Simulation summary

[LDA on r2SCAN+rVV10 geometries] a shorted capacitor of polar (Pca21) HfO2 (111) between Ru(0001) electrodes, 6 cation planes thick, hcp Ru strained to fit the film, abrupt single-domain model, polarization counted from cubic fluorite, with 1 O removed for each outermost cation at its top interface, polarized away from the top interface (remark: not checked against measurements): shift of the top interface's electron barrier from the stoichiometric interface's = -0.21 eV
[r2SCAN+rVV10] (OH + H)/AlN(10-10) (one Al-OH bond per top Al, one N-H bond per top N), surface O atom (bonded to 2 H and Al; donating an H bond to Br, donating an H bond to O; 0.1 Å above the adsorbate-free surface's top heavy atom) beside reacted HBr (split into Br (with no bond to the surface) and H (on O)), coverage 1.08 per nm² (remark: the surface is metastable, as it has a lower form; other products may be lower): shortest bond length O-H = 1.01 Å, longest bond length O-H = 1.03 Å, bond length O-Al = 1.82 Å, hydrogen-bond length from H to its acceptor (donated to O) = 1.60 Å, hydrogen-bond length from H to its acceptor (donated to Br) = 1.99 Å
[DFT (PBEsol)] α-cristobalite SiO2(101) with a single-silanol density of 4.9 nm⁻², band of the O-H stretch of weakly hydrogen-bonded OH bonded to Hf and Si (mixed with the O-H stretch of hydrogen-bonded OH bonded to Si; one mode per cell) at the reacting site after the step O-HfCl3* + glycol → O-HfCl2(OCH2CH2OH)* + HCl (earlier: HfCl4 binds at O-H and loses Cl as HCl), 1.6 nm² cell (remark: not checked against measurements; another conformer than in r2SCAN+rVV10; the product may have lower forms): infrared intensity (per cell, field normal to the surface) = 16 km/mol
[RPBE] Al8 Mo3 in C2/m, pair made of interstitial oxygen and an aluminum vacancy, vacancy on the 4i Al site whose nearest neighbor is Al at 2.65 Å, cell with β = 101° (remark: not checked against measurements): formation energy relative to that of O's most stable site (extreme Al-rich limit, where a native defect costs no energy) = 2.93 eV, formation energy relative to that of O's most stable site (extreme Mo-rich limit, where a native defect costs no energy) = 0.54 eV, formation energy relative to that of O's most stable site (chemical potentials midway between their two extremes) = 1.30 eV
[r2SCAN meta-GGA] initially bare monoclinic HfO2(-111), then modified (O replaced by 2 F: 3.1 per nm²), recoil ejection of Hf from the surface, kick along the outward normal to the Hf atom, which has 4 Hf-O and 3 Hf-F bonds to the surface and lies 1.78 Å below the highest atom, 1.31 nm² cell at 0 K: mean length of its Hf-O bonds to the surface (before the kick) = 2.08 Å, mean length of its Hf-F bonds to the surface (before the kick) = 2.22 Å, Bader charge of the kicked Hf (before the kick) = 2.70 e, mean Bader charge of the F bonded to it (before the kick) = -0.76 e, mean Bader charge of the O bonded to it (before the kick) = -1.29 e
[HISS] N on O's site near the interface of amorphous Al2O3 on amorphous InGaZnO4, 1.4 Å into the amorphous Al2O3 from interface 2, at a site bonded to 3 Al, Fermi level at the VBM of amorphous InGaZnO4, against N2 molecules and O2 molecules (remark: one site in one model; includes a wider rearrangement of the stack; not converged with the cell's size; an unsure charge correction; not checked against measurements): formation energy (charge +5) = -4.99 eV, formation energy (charge +4) = -3.28 eV
[r2SCAN-D4/SMD//B3LYP-D4 with 12 explicit outer waters] reduction of neutral [VOF(OH)(H2O)3] to the monoanion [VF(OH)3(H2O)2]⁻ in water (remark: the method's mean absolute error on like measurements is 0.30 V; a structure keeps a stray imaginary mode): standard reduction potential vs SHE = -0.39 V
[transition-state theory on rev-vdW-DF2//r2SCAN+rVV10] otherwise bare GaAs(111)A-(2 × 2) surface, reaction PH3(g) + Cl* → PH2* + HCl(g) (exchange with a surface group; the molecule's H atom bonds to the surface group's Cl atom, and the rest of the molecule stays on the surface) at a surface Ga atom, a neighbouring As bears H, 1.66 nm² cell (remark: not checked against measurements; the products lie above the transition state; the saddle may be that of another motion): log10 of the rate of crossing the barrier in s⁻¹ (from the gas at 1 Torr, per free site, 400 °C) = -3.6, log10 of the rate of crossing the barrier in s⁻¹ (from the gas at 1 Torr, per free site, 550 °C) = -2.2, log10 of the rate of crossing the barrier in s⁻¹ (from the gas at 1 Torr, per free site, 700 °C) = -1.3, log10 of the rate constant of crossing the barrier in s⁻¹ (from the adsorbed state, 400 °C) = 2.5, log10 of the rate constant of crossing the barrier in s⁻¹ (from the adsorbed state, 550 °C) = 4.5, log10 of the rate constant of crossing the barrier in s⁻¹ (from the adsorbed state, 700 °C) = 5.9
[r2SCAN+rVV10//rev-vdW-DF2] reaction NiCp(NO)* → Ni(cyclo[CCHCHCHCH])(NO)* + H* on Ni-terminated δ-Ni2Si(100) (axes b < a < c) precovered with 3.8 Cl per nm², 1.05 nm² cell (remark: the same calculation in rev-vdW-DF2 missed its lab check on clean surfaces' barriers; the layer rearranges into a higher form than its reference, and a lower one may exist; no saddle was found on the path): energy of the proposed path's top relative to the gas-phase reactant = -1.52 eV, energy of the proposed path's top less that on the clean surface, both relative to the gas = 0.70 eV
[r2SCAN on HSE06 geometries] monoclinic ZrO2, pair made of a hafnium dopant on a zirconium site and a nitrogen dopant on an oxygen site, charge +2, spin 1/2, on the O site with 3 Zr at a mean 2.09 Å, about C1 symmetry, nucleus: Zr with 7 O at 2.03 to 2.29 Å, 3.12 Å from the atom with the most spin (remark: the isotropic part is numerically unsure by about 3 MHz; the isotropic part lacks core polarization; in a test radical the isotropic part was over 25% off the all-electron value): isotropic ⁹¹Zr hyperfine coupling a = -17.3 MHz
[HSE06//r2SCAN+rVV10] Cl adsorbed on clean In0.5Ga0.5As(110), coverage 4.1 nm⁻², 1.46 nm² cell (remark: a rebuilt layer, which a real surface needn't reach; r2SCAN+rVV10 missed its lab check on level shifts; the alloy is an ordered stand-in): highest occupied level of the slab's upper half (relative to vacuum) = -6.61 eV, lowest unoccupied level of the slab's upper half (relative to vacuum) = -4.82 eV
[r2SCAN+rVV10] rearranged bare β-Si3N4(0001) after hydrogen adsorption to a coverage of 9.3 nm⁻², 1.50 nm² cell (remark: a rebuilt layer, which a real surface needn't reach): mean Bader charge before the modification (surface Si bonded to 1 H of the added atoms) = 3.09 e, mean Bader charge after the modification (surface Si bonded to 1 H of the added atoms) = 3.13 e, mean length of the intact back bonds to N before the modification (surface Si bonded to 1 H of the added atoms) = 1.721 Å, mean length of the intact back bonds to N after the modification (surface Si bonded to 1 H of the added atoms) = 1.730 Å
[LC-ωPBE-D3(BJ)/SMD//B3LYP-D4] the aqueous cleavage of the Si-O bond of Si(CH2Cl)(CH3)2-OSiH3 (a cluster model of a silylated oxide or low-k film) by HF2⁻, 3 further explicit waters, etchant at 1 mol/L, associative path (remark: this method missed its lab check; the change with temperature is unreliable): log10 of the Eyring rate per bond in s⁻¹ (80 °C, 1 mol/L of etchant) = -0.9
[r2SCAN-D4/SMD//B3LYP-D4] reaction between HCl and Ga(OH)2(NHGaCl2(H2O))(H2O) in water yielding Ga(OH)2(NH2)(H2O) and GaCl3(H2O), undissociated molecules at 1 mol/L in pure water, no explicit solvent (remark: checked against only a few measurements): Gibbs energy of reaction at 25 °C = -56.6 kJ/mol
[DD-PBE0 on HSE06 geometries] diamond cubic Si, pair made of a zinc substitutional and interstitial nickel, charge 0, spin 1, about C3v symmetry, nucleus: Zn with 4 Si at 2.26 to 2.52 Å and 1 Ni at 2.30 Å, part of the defect, 2.3 Å from the atom with the most spin (remark: the ground state is unsure): quadrupole coupling eQVzz/h of ⁶⁷Zn = -46.2 MHz, net spin on the atom (in its Voronoi cell) = 0.173 electrons
[RPBE] regular Hf-O bond near the interface of the (100) face of orthorhombic HfO2 on amorphous SiO2, 0.6 Å into the orthorhombic HfO2 from interface 1, total charge 0, reaction: Hf-O + HF → Hf-F + H-O (remark: one path at one site in one model; not checked against measurements): energy of the initial state relative to the neutral site alone and HF in the gas = 0.09 eV, energy of the transition state relative to the neutral site alone and HF in the gas = 0.66 eV, energy of the final state relative to the neutral site alone and HF in the gas = 0.39 eV
[PBEsol ΔSCF on r2SCAN geometries] Hf1 O4 Zr1 in Pc, pair made of an aluminum dopant on a hafnium site and a titanium dopant on a hafnium site, polar orthorhombic phase, Hf and Zr in alternate (001) planes, charge -1, atom: Ti with 7 O at 1.88 to 2.60 Å, part of the defect (remark: such values missed their lab check, which had only other elements): core-level Ti 2p binding-energy shift (relative to Ti on Hf's site at charge 0) = -0.36 eV
[r2SCAN+rVV10] Si(OEt)4 adsorbed on bare wurtzite ZnO(10-10), coverage 0.54 per nm², intact: net Bader charge on the adsorbate = 0.16 e, vacuum level shift on adsorption = -0.51 eV
[r2SCAN+rVV10//rev-vdW-DF2] the reaction CH3CH2OH* → CH3CH2O* + H* on Mo(110) precovered with 4.5 N(CH3)2 per nm², 1.12 nm² cell (remark: the same calculation in rev-vdW-DF2 missed its lab check on clean surfaces' barriers; the layer rearranges into a higher form than its reference, and a lower one may exist): activation barrier from the adsorbed reactant = 0.22 eV, reverse activation barrier from the separately adsorbed products = 2.06 eV
[r2SCAN meta-GGA] bixbyite In2O3 in Ia-3, Mo on In's site next to a vacancy of In, charge 0, on the In site with 6 O at 2.18 Å and the In site with 6 O at 2.13 to 2.23 Å: Bader charge of O (mean over 2 atoms 3.0 Å from the defect's centre) = -1.23 e, Bader charge of O (one atom 3.5 Å from the defect's centre) = -1.20 e, Bader charge of O (mean over 2 atoms 3.9 Å from the defect's centre) = -1.25 e, Bader charge of In (mean over 2 atoms 4.4 Å from the defect's centre) = 1.94 e, Bader charge of In (one atom 5.0 Å from the defect's centre) = 1.94 e
[optB88-vdW//rev-vdW-DF2] atomic B adsorbed on Ir(211) precovered with 3.7 B per nm², 1.09 nm² cell (remark: the same calculation in rev-vdW-DF2 missed its lab check on clean surfaces): formation energy (against BH3(g) and H2(g)) = -0.94 eV, change in adsorption energy from the clean surface (positive if weaker) = 1.04 eV
[ωB97M-V//ωB97X-D3(BJ)] gaseous Co(SiHCl2)(acac), acac: acetylacetonate: ground-state spin multiplicity = 4
[r2SCAN meta-GGA] low-density amorphous InGaZnO4 (5.53 g/cm³), Ga atom (neighbours O at 1.83, 1.88 and 1.94 Å; H at 1.56 Å; nearest metal Zn at 3.02 Å; 1.56 Å from the defect) at an O vacancy with one H 2.7 Å away (charge -1; as H on metal; the missing O was bonded to 1 Ga and 2 Zn; the metals nearest to the vacant site are Ga at 1.4 Å, Zn at 1.8 Å, Ga at 2.9 Å, Zn at 3.4 Å and Ga at 3.7 Å) (remark: such values missed their lab check; a learned potential made the glass; metals trap two of the electrons, and in HSE06 such forms are almost never as stable as charge +1): quadrupole coupling C_Q of ⁷¹Ga = 33.4 MHz, field-gradient asymmetry η = 0.56
[rev-vdW-DF2] adsorbed Al(C2H5)3 on a NiAl(110) surface terminated by aluminum and nickel and already carrying 2.4 acetylacetonate ligands per square nanometer, 1.64 nm² cell, acac: acetylacetonate: longest Al-C bond length within the adsorbate = 2.01 Å, longest C-C bond length within the adsorbate = 1.54 Å